First-principles data

DFT-HSE06 predicts that the (001) surface of ZnGeAsP in I212121 (ending in half a plane of As over ZnGe, from the bulk band edges) has an EA of 3.84 eV.
DFT-r2SCAN gives the (01-12) surface of Cu2NiMn3O8 in R-3m (ending in half a plane of Cu over Mn2O4, from the bulk band edges) an EA of 4.72 eV.
DFT-HSE06 gives an ordered Ba1.5Ca0.5Sn(011) slab in Ibam (top layer Sn, then Ba, from the bulk band edges) an EA of 2.66 eV.
DFT-HSE06 gives a Cu3PSe4(001) slab in I-42m (top layer half a plane of Cu, then 2 Se, from the bulk band edges) an EA of 4.04 eV.
DFT-HSE06 gives a MoW2Se2S4(0001) slab in P-6m2 (top layer S, then W, S and Se, from the bulk band edges) an EA of 4.04 eV.
r²SCAN+rVV10 predicts that a C24H32CuN4O6(011) slab in P-1 (top layer 2 H (out of C2H3), then O, H (out of 3 H), 2 H (out of 3 H), 2 H, C, N, C2H (out of C2H3) and 2 C, from the bulk band edges) has an EA of 2.78 eV.
DFT-r2SCAN predicts that the (001) surface of Sr2CuWO6 in I4/m (ending in CuWO4 over O, from the bulk band edges) has an EA of 4.51 eV.
DFT-r2SCAN gives the (101) surface of Cu2InO4 in I41/a (ending in O over InO, from the bulk band edges) an EA of 5.42 eV.